We ran mBEEF on Ta2NbP (Cmcm, orthorhombic) and found that its DOS near EF (about ±0.2 eV) is 0.448 states/eV per atom.

We ran DFT-PBEsol on NiAs-type TiS(11-20) surface (slab thickness = 8.0 Å) and found that its calculated band gap is 0.00 eV.

We ran WC on Ti3Rh4Au(10-10) surface (R-3m, rhombohedral) (slab thickness = 3.8 Å) and found that its workfunction is 4.00 eV.

We ran OFR2 on vacancy-ordered double perovskite Cs2TeBr6(111) surface (slab thickness = 18.8 Å) and found that its E_vac − E_VBM is 5.91 eV.

We ran DFT-HSE06 on a neutral missing palladium atom in Ti6PdAu (Pm-3, cubic) (32-atom host supercell, chemical potentials taken from the elemental phases) (remark: doubtful: it includes the strain energy of another functional's geometry) and found that its ΔEf is 4.25 eV.

We ran DFT-r2SCAN on SrIrZn2 (P63/mmc) and found that its lattice parameter a is 4.305 Å, its cell parameter along the c axis is 10.73 Å, its mass per unit volume is 7.916 g/cm³, its mean nearest-neighbour distance is 2.697 Å and its minimum nearest-neighbour distance is 2.535 Å.

We ran DFT-r2SCAN on a neutral missing zinc atom in Ni9Zn2Sb (P4/mmm, tetragonal) (periodic cell with 48 atoms) and found that its DOS near EF (about ±0.4 eV) is 0.788 states/eV per atom, its spin polarization near the Fermi level is -49.27 %, its total magnetic moment per cell is 12.97 μ_B and its highest spin magnetic moment among all atomic sites is 0.629 μ_B.

We ran DFT (LDA) on BaMg2Au3 (P4/mmm, tetragonal) and found that its calculated band gap is 0.00 eV.

We ran MACE-MPA-0+D3(BJ) (machine-learned potential) on a neutral missing lutetium atom in Lu2Ge2O7 (C2/m, monoclinic) (33-atom host supercell, chemical potentials taken from the elemental phases) and found that its ΔEf is 14.83 eV.

When CdZn2S2Te(11-20) surface (P3m1, trigonal) (slab thickness = 8.1 Å) is calculated with DFT-PBEsol, the surface energy per unit area is 0.31 J m-2.

When body-centered cubic Au is calculated with DFT-r2SCAN, the DOS near EF (about ±0.4 eV) is 0.269 states/eV per atom.

When a neutral Sn-on-Mn antisite in CuMnSnSe4 (Imma) (28-atom cell) is calculated with PBEsol+DMFT, the highest long-lived on-site d-electron moment in the paramagnetic (PM) phase is 4.192 μ_B and the max. instantaneous d moment is 4.270 μ_B.

We ran DFT-r2SCAN on SnGe3SeSTe2 (Pm) (remark: doubtful: it includes the strain energy of another functional's geometry) and found that its ΔE_mix vs. R3m SnGe3Se2Te2 and R3m SnGe3S2Te2 is 6.251 meV/atom.

We ran DFT-HSE06 on Hf2MnRh(110) surface (Fm-3m, cubic) (slab thickness = 11.2 Å) (remark: doubtful: it includes the strain energy of another functional's geometry) and found that its surface energy per unit area is 1.64 J m-2.

When Mo2Ir5Pt (Amm2, orthorhombic) is calculated with OFR2, the DOS near EF (about ±0.4 eV) is 0.770 states/eV per atom and the ΔE_mix vs. P63/mmc MoIr3 and P63/mmc MoPt3 is 29.57 meV/atom.

We ran DFT-r2SCAN on a neutral N vacancy (next to 3 Ga and 1 Y) in YGa6AlN8 (P-42m) (32-atom cell, from the pure elements) and found that its ΔEf is 3.07 eV.